DFT results

Fe6Ge2P in P-62m, neutral Fe vacancy (13-fold site), 27-atom cell, from the pure elements / DFT (LDA) (remark: doubtful: it includes the strain energy of another functional's geometry) / E_f: 0.55 eV
Ti2FePtSb2 in I-42d / hybrid DFT (HSE06) / calculated direct band gap: 1.631 eV
imiterite (HgAg2S2) in P21/c, (010) surface, slab thickness = 11.8 Å / mTASK / E_vac − E_VBM: 5.27 eV
PtIrTi (11-20) surface in P63/mmc, slab thickness = 8.7 Å / vdW-DF3-opt2 (remark: doubtful: it includes the strain energy of another functional's geometry) / surface formation energy: 2.19 J/m2
Ga7MgBa2 in P-4m2 / DFT (PBEsol) / density of electronic states g(E) within roughly 0.4 eV on either side of the Fermi level: 0.299 states/eV per atom / G_Hill: 33.80 GPa / modulus of elasticity (Hill average): 82.99 GPa / elastic constant C11: 83.09 GPa / elastic constant C12: 29.18 GPa / elastic constant C13: 37.68 GPa
GaCo3, slab cut parallel to the (100) plane, ~7 Å thick, outermost Ga replaced by Sn / v2-sregTM / density of electronic states g(E) within roughly 0.2 eV on either side of the Fermi level: 0.938 states/eV per atom / spin polarisation in the vicinity of the Fermi level: -51.20 % / largest on-site spin moment: 1.720 μ_B
Mo4HfSc in F-43m, Ta_Mo center, substituted fraction x = 1/16 / hybrid DFT (HSE06) / density of electronic states g(E) within roughly 0.4 eV on either side of the Fermi level: 0.724 states/eV per atom
AlRhFeHf (110) surface in F-43m, slab thickness = 4.3 Å / hybrid DFT (HSE06) (remark: doubtful) / work function: 3.90 eV
PdNi4, (110) film, about 8 Å thick ({210} on the underlying cubic axes), with Pt for the outermost Ni / MS-B86bl / total magnetic moment per atom: 0.64 μ_B/atom
In4AuPdSr2 (010) surface in Amm2, slab thickness = 6.8 Å / DFT (r2SCAN) / surface formation energy: 0.87 J/m2
CuNi4Co3 in P2/m / hybrid DFT (HSE06) / density of electronic states g(E) within roughly 0.4 eV on either side of the Fermi level: 0.279 states/eV per atom / spin polarisation in the vicinity of the Fermi level: -25.03 % / largest on-site spin moment: 2.136 μ_B
Pt2HfScLa in I-4m2 / PET-OMat-S (machine-learned potential) / bulk modulus K: 103 GPa
Ca2MnI6 in P-31m, sheet, 1 layer / hybrid DFT (HSE06) / total magnetic moment per atom: 0.56 μ_B/atom
Sr2SnTe3 in C2/c / hybrid DFT (HSE06) / volume per atom: 36.3 Å³ per atom
CoTi in Pnma, Vac_Co[0] center, Co-rich case, periodic cell with 32 atoms / DFT (r2SCAN) / E_f: 1.36 eV
Mo2STe3 in C2/m, 2D sheet, N = 3 layers / hybrid DFT (HSE06) (remark: doubtful) / E_vac − E_VBM: 5.21 eV